Calculated properties

When a P atom (bonded to 3 H, and to Hf of the surface) of intact adsorbed PH3 on a-HfO2 with F coverage of 6.7 nm⁻² (adsorption density 0.84 nm⁻²) is calculated with PBEsol ΔSCF on r2SCAN+rVV10 geometries (remark: not checked against measurements; one small patch, and a learned potential made the glass; the surface is metastable, as it has a lower form; a bond of the surface opens), the EB(P 2p3/2) − EB(P 2p3/2 of P bonded to 3 H in gas-phase PH3) is 0.16 eV. We ran PBEsol ΔSCF on r2SCAN+rVV10 geometries on a P atom (in PH2; bonded to 2 H, and to C of the surface) of reacted PH3 (split into PH2 (on C) and H (on Si)) on clean hexagonal 4H-SiC(11-20) (adsorption density 0.93 nm⁻²) (remark: not checked against measurements; other products may be lower) and found that its EB(P 2p3/2) − EB(P 2p3/2 of P bonded to 3 H in gas-phase PH3) is -0.53 eV.